Relaxed structures from a DFT study of S on P's site next to interstitial H in GaP (F-43m)

They can include metastable forms, forms that only their symmetry keeps from distorting, and reference structures, such as a clean host or a free molecule. Many lattices were held, and may come from another functional. Learned potentials proposed many of the starting structures, and made any amorphous part.

A supercell with the defect (108 Ga, 1 H, 107 P and 1 S atoms), relaxed in r2SCAN:
217
Lattice="0 0 16.3558 0 16.3559 0 -16.3559 0 0" pbc="T T T"
Ga -16.334 0.021 0.013
Ga -10.902 0.003 -0.001
Ga -5.468 0.014 0.009
Ga -8.182 2.73 -0.001
Ga -2.724 2.733 0
Ga -10.908 5.448 -0.001
Ga -5.454 5.452 0
Ga -13.626 8.173 -0.001
Ga -8.189 8.167 0.002
Ga -16.341 10.888 0.011
Ga -10.904 10.902 0
Ga -5.458 10.899 0.003
Ga -13.621 13.63 0.002
P -14.985 1.37 1.379
P -9.541 1.364 1.364
P -4.072 1.355 1.363
P -12.269 4.087 1.366
P -6.809 4.082 1.364
P -1.361 4.093 1.364
P -14.991 6.815 1.364
P -9.55 6.805 1.365
P -4.091 6.811 1.367
P -12.274 9.546 1.364
P -6.835 9.521 1.362
P -1.366 9.533 1.361
P -4.13 12.226 1.448
P -15.002 12.285 1.365
P -9.545 12.265 1.368
P -12.262 14.995 1.365
P -6.821 14.99 1.362
S -1.353 15.004 1.371
Ga -13.616 0.004 2.73
Ga -8.179 -0.001 2.726
Ga -2.712 0.018 2.745
Ga -16.353 2.739 2.729
Ga -10.901 2.727 2.726
Ga -5.444 2.721 2.731
Ga -8.176 5.449 2.726
Ga -13.628 5.455 2.726
Ga -2.727 5.454 2.728
Ga -10.906 8.18 2.726
Ga -5.459 8.178 2.724
Ga 0 8.177 2.725
Ga -13.634 10.912 2.731
Ga -8.178 10.897 2.724
Ga -2.716 10.888 2.743
Ga -16.338 13.647 2.744
Ga -10.902 13.629 2.729
Ga -5.468 13.639 2.744
P -12.262 1.368 4.094
P -6.813 1.362 4.088
P -1.348 1.369 4.095
P -14.989 4.094 4.093
P -9.54 4.089 4.09
P -4.087 4.089 4.092
P -12.267 6.816 4.09
P -6.815 6.812 4.09
P -1.362 6.815 4.09
P -14.994 9.543 4.088
P -9.543 9.541 4.09
P -4.09 9.531 4.097
P -12.267 12.269 4.092
P -6.825 12.266 4.097
P -1.362 12.284 4.082
P -14.986 15.008 4.095
P -9.541 14.994 4.091
P -4.072 14.993 4.083
Ga -5.445 0.005 5.449
Ga -16.35 10.912 5.448
Ga -16.352 0.003 5.464
Ga -10.902 0 5.454
Ga -13.628 2.728 5.454
Ga -8.177 2.726 5.453
Ga -2.727 2.728 5.454
Ga -10.903 5.453 5.452
Ga -5.453 5.452 5.453
Ga 0.001 5.454 5.453
Ga -13.629 8.179 5.452
Ga -8.179 8.177 5.45
Ga -2.727 8.173 5.456
Ga -10.904 10.902 5.453
Ga -5.453 10.903 5.451
Ga -13.628 13.628 5.454
Ga -8.183 13.628 5.456
Ga -2.724 13.631 5.461
P -14.989 1.367 6.819
P -9.54 1.364 6.815
P -4.087 1.366 6.815
P -12.265 4.09 6.816
P -6.816 4.089 6.815
P -1.36 4.086 6.812
P -14.992 6.816 6.815
P -9.541 6.815 6.815
P -4.09 6.811 6.816
P -12.266 9.54 6.815
P -6.816 9.539 6.813
P -1.362 9.546 6.808
P -14.99 12.269 6.815
P -9.545 12.266 6.816
P -4.09 12.266 6.815
P -12.269 14.996 6.813
P -6.81 14.994 6.808
P -1.361 14.995 6.819
Ga -13.628 0.001 8.18
Ga -8.176 0 8.176
Ga -2.727 0.002 8.18
Ga -10.903 2.727 8.179
Ga -5.453 2.727 8.178
Ga 0.001 2.727 8.18
Ga -2.726 5.448 8.173
Ga -13.629 5.453 8.179
Ga -8.178 5.453 8.179
Ga -10.903 8.177 8.179
Ga -5.453 8.176 8.176
Ga 0.001 8.18 8.176
Ga -13.629 10.902 8.178
Ga -8.179 10.902 8.176
Ga -2.725 10.902 8.178
Ga -16.353 13.629 8.18
Ga -10.908 13.629 8.174
Ga -5.454 13.63 8.178
P -12.267 1.364 9.542
P -6.815 1.364 9.538
P -1.362 1.364 9.54
P -14.992 4.089 9.542
P -9.541 4.089 9.541
P -4.09 4.09 9.536
P -12.266 6.815 9.541
P -6.816 6.815 9.541
P -1.361 6.806 9.531
P -14.991 9.541 9.538
P -9.54 9.54 9.541
P -4.09 9.536 9.535
P -12.266 12.266 9.537
P -6.82 12.266 9.536
P -1.359 12.265 9.537
P -14.991 14.994 9.54
P -9.55 14.995 9.531
P -4.091 14.997 9.537
Ga -10.906 0 10.905
Ga -0.001 -0.001 10.902
Ga -13.629 2.726 10.905
Ga -8.179 2.724 10.903
Ga -2.727 2.73 10.899
Ga -10.903 5.453 10.903
Ga -5.453 5.45 10.902
Ga 0.001 5.45 10.905
Ga -13.631 8.177 10.903
Ga -8.174 8.182 10.907
Ga -2.725 8.166 10.892
Ga -10.905 10.902 10.902
Ga -5.449 10.907 10.898
Ga -0.002 10.897 10.904
Ga -13.626 13.629 10.899
Ga -8.19 13.631 10.892
Ga -2.731 13.624 10.893
Ga -5.459 16.353 10.903
P -1.364 9.521 12.246
P -4.087 12.269 12.246
P -6.835 14.992 12.246
P -14.994 1.362 12.268
P -9.543 1.364 12.267
P -4.09 1.37 12.257
P -12.266 4.089 12.266
P -6.817 4.087 12.265
P -1.362 4.083 12.271
P -14.992 6.812 12.267
P -9.54 6.816 12.266
P -4.09 6.81 12.261
P -12.269 9.539 12.265
P -6.811 9.544 12.27
P -14.985 12.267 12.258
P -9.546 12.266 12.262
P -12.273 14.994 12.271
P -1.364 14.991 12.26
Ga -13.633 0.005 13.636
Ga -2.717 0.015 13.614
Ga -16.351 2.722 13.636
Ga -10.904 2.727 13.628
Ga -5.453 2.725 13.628
Ga -13.629 5.452 13.628
Ga -8.18 5.45 13.628
Ga -2.725 5.452 13.628
Ga -10.905 8.177 13.629
Ga -5.45 8.171 13.632
Ga -0.003 8.178 13.623
Ga -13.631 10.902 13.629
Ga -8.183 10.907 13.633
Ga -2.724 10.897 13.623
Ga -16.34 13.639 13.615
Ga -10.903 13.63 13.628
Ga -5.459 13.632 13.623
Ga -8.178 16.353 13.623
P -12.266 1.365 14.994
P -6.824 1.37 14.992
P -1.362 1.355 15.007
P -14.99 4.089 14.994
P -9.545 4.09 14.992
P -4.09 4.089 14.992
P -12.265 6.811 14.992
P -6.82 6.81 14.992
P -1.359 6.812 14.991
P -14.986 9.531 14.993
P -9.545 9.536 14.992
P -4.089 9.521 14.993
H -4.126 12.231 14.959
P -1.282 12.226 14.953
P -12.267 12.266 14.992
P -6.836 12.269 14.995
P -14.999 14.993 15.009
P -9.544 14.997 14.991
P -4.129 15.075 14.952
Ga -3.188 13.168 15.897
Ga -2.733 8.167 16.349
Ga -13.627 2.729 16.354
Ga -16.353 5.454 16.354
Ga -8.19 13.625 16.352
